According to r2SCAN+rVV10, P-4m2 AlInP2(001) [zincblende (100)] on P42/mnm TiO2(100) has a work of separation of 0.443 J m⁻², a shortest film–substrate distance of 2.17 Å and an interface dipole potential step ΔV of -0.885 eV.
At the r2SCAN+rVV10 level, Pbcn AlTaO4(010) on Fm-3m CaF2(111) shows a work of separation of 0.866 J m⁻², a shortest film–substrate distance of 1.82 Å and an interface dipole potential step ΔV of 1.29 eV.
At the r2SCAN+rVV10 level, a zircon-type YVO₄(100)/monoclinic HgCdO₂(100) stack shows a work of separation of 1.14 J m⁻², a shortest film–substrate distance of 2.33 Å and an interface dipole potential step ΔV of 0.935 eV.
At the r2SCAN+rVV10 level, a rhombohedral Al₂O₃(0001)/rhombohedral MoS₂(0001) stack, fit 2 shows a work of separation of 0.465 J m⁻², a shortest film–substrate distance of 2.68 Å and an interface dipole potential step ΔV of 0.384 eV.
According to r2SCAN+rVV10, a D03 Fe₃Si(111)/α-Pa(101) stack has a work of separation of 4.21 J m⁻², a shortest film–substrate distance of 2.21 Å and an interfacial contact potential of 0.279 eV.
According to r2SCAN+rVV10, a CsCl-type TbZn(110)/orthorhombic Y₃TaO₇(010) stack, fit 3 (remark: this method failed a lab check: work of separation) has a work of separation of 1.45 J m⁻².
According to r2SCAN+rVV10, an orthorhombic SrNbO₃(010)/tetragonal PbTiO₃(100) stack (remark: this method failed a lab check: work of separation) has a work of separation of 3.17 J m⁻².
According to r2SCAN+rVV10, a tetragonal Mo₃B₂(100)/δ-Ni₂Si(001) stack has a work of separation of 5.01 J m⁻², a shortest film–substrate distance of 1.91 Å and an interfacial contact potential of -0.724 eV.
At the r2SCAN+rVV10 level, a tetragonal Ti₂N(110)/orthorhombic PbZrO₃(011) stack (remark: this method failed a lab check: work of separation) shows a work of separation of 3.28 J m⁻².
According to r2SCAN+rVV10, a WC-type MoP(10-10)/orthorhombic CrB(111) stack, fit 4 has a work of separation of 3.01 J m⁻², a shortest film–substrate distance of 1.91 Å and an interfacial contact potential of 0.279 eV.
According to r2SCAN+rVV10, a rhombohedral MgB₉N(0001)/TiO₂(101) [P4₂/mnm] stack has a work of separation of 2.08 J m⁻², a shortest film–substrate distance of 1.41 Å and an interface dipole potential step ΔV of -0.274 eV.
According to r2SCAN+rVV10, a rhombohedral SmSI(0001)/monoclinic PbTi₃O₇(001) stack has a work of separation of 0.262 J m⁻², a shortest film–substrate distance of 3.28 Å and an interface dipole potential step ΔV of -0.153 eV.
At the r2SCAN+rVV10 level, P-3m1 CaMg2Bi2(0001) on P-62m CaAgP(10-10) shows a work of separation of 1.34 J m⁻², a shortest film–substrate distance of 2.55 Å and an interface dipole potential step ΔV of -0.211 eV.
At the r2SCAN+rVV10 level, a cubic Na₂Se(111)/hexagonal MoTe₂(0001) stack shows a work of separation of 0.259 J m⁻², a shortest film–substrate distance of 3.18 Å and an interface dipole potential step ΔV of -0.615 eV.
According to r2SCAN+rVV10, a hexagonal Tb(0001)/hexagonal AlN(0001)A stack (remark: this method failed a lab check: work of separation) has a work of separation of 3.42 J m⁻².
According to r2SCAN+rVV10, a tetragonal KN₃(100)/TiO₂(100) [P4₂/mnm] stack, fit 2 has a work of separation of 0.335 J m⁻², a shortest film–substrate distance of 2.23 Å and an interface dipole potential step ΔV of -0.744 eV.